DFT results

(0001)-oriented wurtzite Al₀.₆₇Sc₀.₃₃N between short-circuited titanium-terminated TiN(111) electrodes (8 cation planes thick, ordered alloy with zigzag chains of the rarer cation, rock-salt TiN strained to fit the film, single domain, with Y in place of all the outermost cations at its top interface) was studied in RPBE on r²SCAN+rVV10 geometries (remark: not checked against measurements; the electrode is strained by up to 5.6%; an interface reacted; carriers spilled into the film in r2SCAN+rVV10, so barriers and fields reflect a pinned band edge, not the interface; such voltages were far off in lab checks, mostly with the wrong sign), where its V_built-in (top-electrode minus bottom-electrode electron barrier, zero electric displacement) equals -0.99 V.